{"formula": "orthorhombic K2Bi(IO3)5", "sg": "Aem2, no. 39", "xc": "r2SCAN", "heat of formation [eV per atom]": -0.74}
{"formula": "cubic Ta3CuAl2C", "sg": "Fd-3m, no. 227", "xc": "r2SCAN", "heat of formation [eV per atom]": -0.53}
{"formula": "triclinic ordered Ca2ZnGe1.25Si0.75O7", "sg": "P1, no. 1", "xc": "r2SCAN", "heat of formation [eV per atom]": -2.62}
{"formula": "SrAg2GaF8", "sg": "P2/m", "xc": "r2SCAN", "heat of formation [eV per atom]": -2.52}
{"formula": "CdSbSe2Cl", "sg": "C2/m", "xc": "r²SCAN+rVV10", "heat of formation [eV per atom]": -0.71}
{"formula": "monoclinic CuMnCl5", "sg": "C2/c, no. 15", "xc": "r²SCAN+U+rVV10", "heat of formation [eV per atom]": -0.97}
{"formula": "Sc4IrCu3", "sg": "P4/mmm", "xc": "r2SCAN", "heat of formation [eV per atom]": -0.50}
{"formula": "hexagonal Ti4NiGaN2", "sg": "P-6m2, no. 187", "xc": "r2SCAN", "heat of formation [eV per atom]": -1.19}
{"formula": "monoclinic Nb5In2", "sg": "C2/m, no. 12", "xc": "r2SCAN", "heat of formation [eV per atom]": -0.03}
{"formula": "orthorhombic ZrAu4Al2", "sg": "Pnma, no. 62", "xc": "r2SCAN", "heat of formation [eV per atom]": -0.48}
{"formula": "BaB2C2", "sg": "I4/mcm", "xc": "r2SCAN", "heat of formation [eV per atom]": -0.30}
{"formula": "hexagonal LaCu2In3", "sg": "P6/mmm, no. 191", "xc": "r2SCAN", "heat of formation [eV per atom]": -0.33}